DFT-HSE06 predicts that As1 F4 Na1 (P2<sub>1</sub>/c) has a calculated energy gap of 6.7 eV.